Q: What does DFT-LDA give for Bi1 Hf2 K1 O6 (space group I-42m)?
A: The hole mass (harmonic mean over directions) is 1.502 m_e.

Task: estimate the GGA-PBEsol result for ordered Ge₀.₅Si₀.₅O₂ (space group C2) (-1.5% [100] uniaxial strain) (remark: doubtful).
Answer: hole mass (harmonic mean over directions) 4.732 m_e

Task: estimate the GGA-PBE result for tantalum pentoxide (space group Cm).
Answer: hole mass (harmonic mean over directions) 2.265 m_e

Task: estimate the PBE+D3(BJ) result for B1 N2 Sb1 (space group R3) (remark: doubtful).
Answer: hole mass (harmonic mean over directions) 3.247 m_e

Q: What does GGA-PBE give for AgCdVO4 (space group Pnma) (-2.4% uniaxial strain along [001])?
A: The hole mass (harmonic mean over directions) is 1.968 m_e, the energy relative to the unstrained cell is 2.063 meV/atom and the uniaxial stress, positive in tension is -1.855 GPa.

Task: estimate the GGA-PBE result for Al2 Bi1 La1 O6 (space group P4/nbm).
Answer: hole mass (harmonic mean over directions) 1.039 m_e and energy relative to the I-42m order 3.717 meV/atom

Q: What does GGA-PBEsol give for C2 Hf1 Si1 (space group P6₃mc)?
A: The hole mass (harmonic mean over directions) is 0.385 m_e, the shear modulus (Hill average) is 56.28 GPa, the Young's modulus (Hill average) is 152.4 GPa, the elastic constant C11 is 291.5 GPa and the elastic constant C12 is 102.0 GPa.

Task: estimate the rSCAN result for Ca1 H1 Li1 O4 Sn1 (space group P2₁) (remark: doubtful).
Answer: hole mass (harmonic mean over directions) 2.232 m_e

Task: estimate the GGA-PBE result for Ga1 N3 Sc1 Y1 (space group Imm2).
Answer: hole mass (harmonic mean over directions) 0.574 m_e

Task: estimate the GGA-PBEsol result for K2 Se3 Sn1 (space group P-1).
Answer: hole mass (harmonic mean over directions) 0.778 m_e

Task: estimate the LAK result for cubic perovskite strontium zirconate (remark: doubtful).
Answer: hole mass (harmonic mean over directions) 1.307 m_e

Task: estimate the mBJ result for Ca1 H4 Rb2 (space group I4/mmm) (-3% (110) biaxial strain).
Answer: hole mass (harmonic mean over directions) 2.761 m_e

Q: What does GLLB-SC give for Y3CF5 (space group P-62m) (at 4 GPa)?
A: The hole mass (harmonic mean over directions) is 0.787 m_e.

Task: estimate the vdW-DF-C09 result for tungsten sulfoselenide (space group P-3m1) (-1.2% [1-100] uniaxial strain).
Answer: hole mass (harmonic mean over directions) 0.700 m_e

Task: estimate the GGA-PBEsol result for K2 Nb1 O6 Ta1 (space group P4/mmm) (under an applied pressure of 2 GPa) (remark: doubtful).
Answer: hole mass (harmonic mean over directions) 1.448 m_e

Task: estimate the PBE+D3(BJ) result for zinc-blende aluminum arsenide (+2.4% [001] uniaxial strain).
Answer: hole mass (harmonic mean over directions) 0.242 m_e, energy relative to the unstrained cell 3.137 meV/atom and uniaxial stress, positive in tension 1.877 GPa

Q: What does GGA-PBE give for Hf2 O6 Pb1 Sn1 (space group P4/mmm) (remark: doubtful)?
A: The hole mass (harmonic mean over directions) is 0.458 m_e.

Q: What does r²SCAN give for ordered Hf₀.₇₅Zr₀.₂₅O₂ (space group Amm2) (remark: doubtful)?
A: The hole mass (harmonic mean over directions) is 1.272 m_e.

Task: estimate the r2SCAN+D3(BJ) result for MgCdZnS3 (space group P3m1).
Answer: hole mass (harmonic mean over directions) 0.573 m_e

Q: What does GGA-PBEsol give for WMoO6 (space group Amm2) (remark: doubtful)?
A: The hole mass (harmonic mean over directions) is 1.750 m_e.

Task: estimate the DFT-LDA result for Bi1 Li2 Nb1 O6 (space group R-3).
Answer: hole mass (harmonic mean over directions) 2.022 m_e

Q: What does DFT-LDA give for GeSi3 (space group Pmm2) (at 1 GPa)?
A: The hole mass (harmonic mean over directions) is 0.183 m_e.

Q: What does r²SCAN give for As2 B1 In3 P2 (space group Pmm2)?
A: The hole mass (harmonic mean over directions) is 0.084 m_e.

Task: estimate the GGA-PBE result for a 2D sheet of ordered Cd₀.₅Hg₀.₅Br₂ (remark: doubtful).
Answer: hole mass (harmonic mean over directions) 0.974 m_e